r2SCAN run on MnFeRu2 (space group P4/mmm) finished: electrons per atom (filled shells, Mn 3d) = 5.5, band centre from the Fermi level (filled shells, Mn 3d) = -2.99 eV, electrons per atom (filled shells, Fe 3d) = 6.4, band centre from the Fermi level (filled shells, Fe 3d) = -3.61 eV, electrons per atom (filled shells, Ru 4d) = 7.5, band centre from the Fermi level (filled shells, Ru 4d) = -2.75 eV
r2SCAN run on LaAu2Al3 (space group C2/m) finished: electrons per atom (filled shells, Al 3p) = 2.3, band centre from the Fermi level (filled shells, Al 3p) = -3.42 eV
r2SCAN run on K2PdH6 (space group Fm-3m) finished: electrons per atom (filled shells, K 3p) = 6.0, band centre from the valence band top (filled shells, K 3p) = -11.65 eV, electrons per atom (filled shells, Pd 4d) = 9.0, band centre from the valence band top (filled shells, Pd 4d) = -2.07 eV, electrons per atom (filled shells, H 1s) = 1.3, band centre from the valence band top (filled shells, H 1s) = -1.19 eV
r2SCAN run on Sc2Ti4Ga3C3 (space group C2/c) finished: electrons per atom (filled shells, Ga 4p) = 2.5, band centre from the Fermi level (filled shells, Ga 4p) = -2.78 eV, electrons per atom (filled shells, C 2p) = 3.4, band centre from the Fermi level (filled shells, C 2p) = -3.13 eV
r²SCAN+U run on MnZrTaO6 (space group P42nm) finished: electrons per atom (filled shells, O 2p) = 4.9, band centre from the valence band top (filled shells, O 2p) = -3.41 eV
r2SCAN run on C40 titanium disilicide (space group P6222) finished: electrons per atom (filled shells, Ti 3d) = 3.2, band centre from the Fermi level (filled shells, Ti 3d) = -1.75 eV, electrons per atom (filled shells, Si 3p) = 2.8, band centre from the Fermi level (filled shells, Si 3p) = -3.79 eV
r²SCAN+rVV10 run on La3CSe2 (space group C2/c) finished: electrons per atom (filled shells, La 5d) = 1.9, electrons per atom (filled shells, La 4f) = 0.2, band centre from the Fermi level (filled shells, La 4f) = -2.35 eV, electrons per atom (filled shells, C 2p) = 3.1, band centre from the Fermi level (filled shells, C 2p) = -1.62 eV, electrons per atom (filled shells, Se 4p) = 4.5
r²SCAN+U run on AgNi(CO3)2 (space group C2/c) finished: electrons per atom (filled shells, Ag 4d) = 9.5, band centre from the valence band top (filled shells, Ag 4d) = -2.68 eV, electrons per atom (filled shells, Ni 3d) = 8.2, band centre from the valence band top (filled shells, Ni 3d) = -3.37 eV, electrons per atom (filled shells, C 2p) = 1.4, band centre from the valence band top (filled shells, C 2p) = -6.88 eV
r²SCAN+rVV10 run on ordered Cs0.5K1.5TlBr3 (space group C2/m) finished: electrons per atom (filled shells, Tl 6p) = 0.8, electrons per atom (filled shells, Br 4p) = 5.6, band centre from the valence band top (filled shells, Br 4p) = -1.17 eV
r2SCAN run on Au4Ga2Bi3 (space group C2/m) finished: electrons per atom (filled shells, Bi 6s) = 1.9, band centre from the Fermi level (filled shells, Bi 6s) = -10.91 eV, electrons per atom (filled shells, Bi 6p) = 3.1, band centre from the Fermi level (filled shells, Bi 6p) = -3.18 eV
r2SCAN run on La6CuAg (space group I4/mmm) finished: electrons per atom (filled shells, Ag 4d) = 9.7, band centre from the Fermi level (filled shells, Ag 4d) = -5.16 eV
r²SCAN+U run on Sr2Cr(CO3)F5 (space group P21/c) finished: electrons per atom (filled shells, Cr 3d) = 3.9, band centre from the valence band top (filled shells, Cr 3d) = -1.99 eV, electrons per atom (filled shells, C 2p) = 1.4, band centre from the valence band top (filled shells, C 2p) = -5.92 eV, electrons per atom (filled shells, O 2p) = 4.8, band centre from the valence band top (filled shells, O 2p) = -3.07 eV